Simulation summary

An O atom (bonded to 3 Ga; 2.87 Å from the defect) at an O vacancy holding two H (charge 0; as two H on metals; the missing O was bonded to 1 Ga and 3 Zn; nearest metals Ga at 1.9 Å, Zn at 2.0 Å, Zn at 2.0 Å, Zn at 2.3 Å and Ga at 3.4 Å) in amorphous In-Ga-Zn oxide (In:Ga:Zn = 1:3:6) was studied in r²SCAN (remark: not checked against measurements; a learned potential made the glass; with the core hole its sign may differ), where its initial-state O 1s binding-energy shift (relative to its element's mean in the defect-free film) equals 0.59 eV and its initial-state O 1s binding-energy shift (relative to the same atom without the defect) equals -0.03 eV. Within ωB97M-V//PBE0-D3(BJ), the gas-phase reaction ReCp(CO)2(SMe2) → ReCp(CO)2 + Me2S (remark: not checked against measurements) is found to have a bond dissociation enthalpy at 298 K of 200.7 kJ/mol, a Gibbs energy of reaction at 298 K and 1 bar of 149 kJ/mol, a Gibbs energy of reaction at 500 K and 1 bar of 112 kJ/mol and a Gibbs energy of reaction at 700 K and 1 bar of 76 kJ/mol.